DFT results

Q: What does DFT (r2SCAN) give for an unsaturated bond on a Ga atom bonded to three N atoms, close to the interface of SiO₂ on the polar faces of GaN (0.7 Å into the GaN from interface 1, the Ga face, (0001), of GaN against SiO2, total charge 0, reaction: Ga• + NH3 → Ga-NH2 + H) (remark: one path at one site in one model; the released atom ends up bonded, not free; not checked against measurements)?
A: The relative energy of the initial state (zero: separated neutral dangling bond and NH₃ gas molecule) is -0.87 eV, the transition-state energy relative to the isolated neutral dangling bond and gas-phase NH₃ is 0.41 eV and the relative energy of the final state (zero: separated neutral dangling bond and NH₃ gas molecule) is 0.34 eV.

Task: estimate the DFT (r2SCAN) result for a Si dangling bond (three C back bonds) near the interface of SiO₂ with the polar faces of 4H-SiC (0.8 Å into the 4H-SiC from interface 1, the Si face, (0001), of 4H-SiC against SiO2, total charge 0, reaction: Si• + NH3 → Si-NH2 + H) (remark: one path at one site in one model; an end point may not be fully relaxed; the path dips below its start; not checked against measurements).
Answer: relative energy of the initial state (zero: separated neutral dangling bond and NH₃ gas molecule) 0.12 eV

Task: estimate the DFT (r2SCAN) result for a near-interface Si dangling-bond defect (two Ge neighbors, one Si neighbor) in HfO₂/SiO₂/strained Si₀.₇₅Ge₀.₂₅(001) (lattice-matched in plane to Si) (0.6 Å into the Si0.75Ge0.25 from interface 4, the lower (001) face of Si0.75Ge0.25 against SiO2, total charge 0, reaction: Si• + NH3 → Si-NH2 + H) (remark: one path at one site in one model; the bonds that change differ from those named; the released atom ends up bonded, not free; not checked against measurements).
Answer: relative energy of the initial state (zero: separated neutral dangling bond and NH₃ gas molecule) -0.06 eV, transition-state energy relative to the isolated neutral dangling bond and gas-phase NH₃ 1.19 eV and relative energy of the final state (zero: separated neutral dangling bond and NH₃ gas molecule) 0.75 eV